Computed values

According to DFT-PBEsol, silver lanthanum double tungstate (I-4) (remark: doubtful) has a m_h* (harmonic average over directions) of 5.700 mₑ.